DFT results

LDA run on trigonal W₃Se₂Te₄ in P3m1, #156 finished: heat of formation = -0.23 eV/atom